Calculated properties

NbFeCoZn (F-43m) was studied in r²SCAN, where its magnetization M equals 0.00 μB/atom.